First-principles data

| compound | space group | system | theory | substitution energy [eV] |
|---|---|---|---|---|
| Ba$_{3}$Ga$_{2}$Ge$_{2}$ | Immm | substitutional Pb on the Ga site, 1 out of 10 | MACE-MPA-0 (machine-learned potential) | 0.38 |
| NiAs-type SnCu | - | substitutional Mo on the Sn site, 1 out of 16 | DFT-PBEsol | 3.09 |